Simulation summary

crystal, symmetry, method, average Bader volume of Ag [Å³], average Bader volume of In [Å³], average Bader volume of F [Å³]
AgIn4F12, I4/mmm, r2SCAN, 19.1, 12.0, 16.1